First-principles data

Task: estimate the DFT (r2SCAN) result for Cu$_{2}$RhSe$_{4}$ [P2/m, no. 10].
Answer: interband contribution to ε$_{2}$ at 3 eV 12 and interband contribution to ε$_{2}$ at 5 eV 7.2